DFT results

| formula | space group | case | functional | remark | result |
|---|---|---|---|---|---|
| orthorhombic CuSiO3 (copper(II) metasilicate) | Pmma | (001)-plane biaxial strain: -0.8% | r2SCAN+D3(BJ) | not the ground state; doubtful | direction-averaged hole mass mh (harmonic mean) 2.109 mₑ |
| monoclinic NbSn2S6 (niobium tin sulfide) | C2/m | uniaxial strain ε = -1.5% along [001] | r2SCAN+D3(BJ) | - | D(E) averaged from about 0.2 eV below to about 0.2 eV above EF 0.207 states/eV per atom; E_strain 0.627 meV/atom; axial stress under uniaxial loading (tensile positive) -0.510 GPa |